an O vacancy holding one H in amorphous In-Zn oxide (In:Zn = 1:3) (mean over sites) was studied in r2SCAN (remark: a learned potential made the glass; not checked against measurements; leaves out levels buried in the valence band, so may be too shallow; some of its traps are shallow in r2SCAN, and may ionise in a larger cell), where its E_KS − E_CBM for the filled defect level, q = -1 equals 0.06 eV. Within DD-PBE0, H_i in a-In-Mg-O (In:Mg = 5:1) (mean over sites) (remark: a learned potential made the glass; not checked against measurements; leaves out levels buried in the valence band, so may be too shallow; some of its traps are shallow in r2SCAN, and may ionise in a larger cell) is found to have an E_KS − E_CBM of the filled defect level, charge -1, hydroxyl plus two trapped electrons of -1.34 eV.